Computed values

Zn₃Ir₆MoCr₂ [Cmmm]
functional: MACE-MPA-0 (machine-learned potential)
shear modulus (Hill average): 113.5 GPa
Young's modulus (Hill average): 296.4 GPa
highest zone-centre vibration of the computed cell: 251.8 cm⁻¹
energy of mixing from MoIr2Zn and CrIr2Zn in the P4/mmm structure: 13.71 meV/atom
Poisson's ratio (Hill average): 0.306
longitudinal speed of sound in a polycrystal: 5.149 km/s

TiNbV4 [F-43m]
functional: SevenNet-0 (machine-learned potential)
shear modulus (Hill average): 36.10 GPa
Young's modulus (Hill average): 101.3 GPa
elastic constant C11: 220.1 GPa
elastic constant C12: 152.1 GPa
elastic constant C44: 37.56 GPa
Poisson's ratio (Hill average): 0.403